DFT results

Within PBE0-D3(BJ)//ωB97X-D3(BJ), the gas-phase dissociation SiI(NMe2)2 → Si(NMe2)2 + I (remark: not checked against measurements) is found to have a BDE at 0 K of 1.72 eV. Within r2SCAN-D4//ωB97X-D3(BJ), the gas-phase dissociation CHFClBr → CFClBr + H (remark: not checked against measurements) is found to have a BDE at 0 K of 3.86 eV. Within PBE0-D3(BJ)//ωB97X-D3(BJ), the dissociation of gaseous AlCl2(NH2) into AlCl2 and NH2 (remark: not checked against measurements) is found to have a BDE at 0 K of 4.37 eV. the gas-phase dissociation ZrCp2Me → ZrCpMe + Cp was studied in ωB97M-V//ωB97X-D3(BJ) (remark: not checked against measurements), where its BDE at 0 K equals 4.77 eV.